Calculated properties

* aluminum arsenide, tin at the arsenic position, charge -1, no free-carrier scattering, 1e20 defects/cm³: HSE06 (partly with r2SCAN force constants) + T-matrix and Boltzmann transport (remark: the same calculation in r2SCAN missed its lab check on dopants that give free carriers) lattice thermal conductivity at 300 K (with only the defect's mass change) 62.3 W/(m K)